DFT results

- Ca4Co3In16 (No. 123): DFT-r2SCAN average volume of calcium atoms by Bader partitioning 14.4 Å³, average volume of cobalt atoms by Bader partitioning 16.4 Å³, average volume of indium atoms by Bader partitioning 26.4 Å³
- Y6N5 (No. 12): DFT-r2SCAN average volume of yttrium atoms by Bader partitioning 14.7 Å³, average volume of nitrogen atoms by Bader partitioning 16.6 Å³
- TaW2 (No. 69): DFT-r2SCAN average volume of tantalum atoms by Bader partitioning 15.3 Å³, average volume of tungsten atoms by Bader partitioning 17.1 Å³
- Rb2MnSe2S (No. 2): r2SCAN+rVV10 average volume of rubidium atoms by Bader partitioning 28.8 Å³, average volume of manganese atoms by Bader partitioning 12.0 Å³, average volume of selenium atoms by Bader partitioning 42.4 Å³, average volume of sulfur atoms by Bader partitioning 33.2 Å³
- AuOF (No. 148): DFT-r2SCAN average volume of gold atoms by Bader partitioning 19.1 Å³, average volume of oxygen atoms by Bader partitioning 11.8 Å³, average volume of fluorine atoms by Bader partitioning 16.5 Å³
- CaRh2RuO6 (No. 146): DFT-r2SCAN average volume of calcium atoms by Bader partitioning 11.0 Å³, average volume of rhodium atoms by Bader partitioning 12.3 Å³, average volume of ruthenium atoms by Bader partitioning 11.1 Å³, average volume of oxygen atoms by Bader partitioning 11.2 Å³
- Sc6CoRh5 (Cmmm): DFT-r2SCAN average volume of scandium atoms by Bader partitioning 10.2 Å³, average volume of cobalt atoms by Bader partitioning 19.0 Å³, average volume of rhodium atoms by Bader partitioning 23.3 Å³
- Ra2InO3Br (No. 129): DFT-r2SCAN average volume of radium atoms by Bader partitioning 27.6 Å³, average volume of indium atoms by Bader partitioning 12.9 Å³, average volume of oxygen atoms by Bader partitioning 15.4 Å³, average volume of bromine atoms by Bader partitioning 35.7 Å³
- Rb4PdO4 (No. 12): DFT-r2SCAN average volume of rubidium atoms by Bader partitioning 25.6 Å³, average volume of palladium atoms by Bader partitioning 17.1 Å³, average volume of oxygen atoms by Bader partitioning 17.0 Å³
- LaY8 (No. 42): DFT-r2SCAN average volume of lanthanum atoms by Bader partitioning 39.8 Å³, average volume of yttrium atoms by Bader partitioning 33.0 Å³
- Ba4Zr3TiO12 (No. 123): DFT-r2SCAN average volume of barium atoms by Bader partitioning 22.0 Å³, average volume of zirconium atoms by Bader partitioning 9.8 Å³, average volume of titanium atoms by Bader partitioning 7.2 Å³, average volume of oxygen atoms by Bader partitioning 13.6 Å³
- Tl2PdCl4 (P4/mmm): r2SCAN+rVV10 average volume of thallium atoms by Bader partitioning 29.8 Å³, average volume of palladium atoms by Bader partitioning 21.0 Å³, average volume of chlorine atoms by Bader partitioning 28.4 Å³
- RbGaGeSe3 (No. 63): r2SCAN+rVV10 average volume of rubidium atoms by Bader partitioning 28.2 Å³, average volume of gallium atoms by Bader partitioning 14.1 Å³, average volume of germanium atoms by Bader partitioning 17.5 Å³, average volume of selenium atoms by Bader partitioning 34.7 Å³
- NiRhAl2 (No. 123): DFT-r2SCAN average volume of nickel atoms by Bader partitioning 16.6 Å³, average volume of rhodium atoms by Bader partitioning 22.9 Å³, average volume of aluminum atoms by Bader partitioning 5.5 Å³
- MgSi16O32 (P2/m): DFT-r2SCAN average volume of magnesium atoms by Bader partitioning 47.1 Å³, average volume of silicon atoms by Bader partitioning 2.7 Å³, average volume of oxygen atoms by Bader partitioning 18.7 Å³
- Y2Rh5B4 (No. 69): DFT-r2SCAN average volume of yttrium atoms by Bader partitioning 14.6 Å³, average volume of rhodium atoms by Bader partitioning 16.8 Å³, average volume of boron atoms by Bader partitioning 8.8 Å³
- Ni3Cu (R-3m): DFT-r2SCAN average volume of nickel atoms by Bader partitioning 10.8 Å³, average volume of copper atoms by Bader partitioning 10.5 Å³
- Mo3CrRh4 (No. 139): DFT-r2SCAN average volume of molybdenum atoms by Bader partitioning 13.5 Å³, average volume of chromium atoms by Bader partitioning 10.2 Å³, average volume of rhodium atoms by Bader partitioning 15.7 Å³
- Rb3Na4Au4 (Immm): DFT-r2SCAN average volume of rubidium atoms by Bader partitioning 30.1 Å³, average volume of sodium atoms by Bader partitioning 12.0 Å³, average volume of gold atoms by Bader partitioning 51.8 Å³
- CaICl (Pnma): r2SCAN+rVV10 average volume of calcium atoms by Bader partitioning 13.9 Å³, average volume of iodine atoms by Bader partitioning 53.2 Å³, average volume of chlorine atoms by Bader partitioning 34.4 Å³
- Zr2Ir3In2 (No. 166): DFT-r2SCAN average volume of zirconium atoms by Bader partitioning 13.0 Å³, average volume of iridium atoms by Bader partitioning 23.1 Å³, average volume of indium atoms by Bader partitioning 19.2 Å³
- Sc6SbS5 (C2/m): DFT-r2SCAN average volume of scandium atoms by Bader partitioning 11.1 Å³, average volume of antimony atoms by Bader partitioning 33.6 Å³, average volume of sulfur atoms by Bader partitioning 25.5 Å³
- Sr2LaZn3 (No. 65): DFT-r2SCAN average volume of strontium atoms by Bader partitioning 21.8 Å³, average volume of lanthanum atoms by Bader partitioning 26.4 Å³, average volume of zinc atoms by Bader partitioning 33.2 Å³
- Sc2AgAu (No. 123): DFT-r2SCAN average volume of scandium atoms by Bader partitioning 11.5 Å³, average volume of silver atoms by Bader partitioning 26.9 Å³, average volume of gold atoms by Bader partitioning 28.6 Å³